Calculated properties

crystal; case; theory; remark; binding energy (positive if bound) relative to interstitial F 7.5 Å into the Ge (Fermi level at the VBM of Ge) [eV]; binding energy (positive if bound) relative to interstitial F 7.5 Å into the Ge (Fermi level at mid-gap of Ge) [eV]; binding energy (positive if bound) relative to interstitial F 7.5 Å into the Ge (Fermi level at the CBM of Ge) [eV]
F-decorated •Ge≡Ge_3 center in the near-interface region of a GeO2/Ge(001) stack; Ge side of interface 2, d = 1.5 Å; r²SCAN; "one site in one model; the site was built around H, so may be tight; a lower structure may be missing; not checked against measurements"; 1.83; 1.57; 1.30